{"formula": "Sr₂Zn₅Sn₃ intermetallic", "sg": "No. 99", "xc": "r²SCAN", "ρ × λ (worst axis) [×10⁻¹⁶ Ω m²]": 61.6}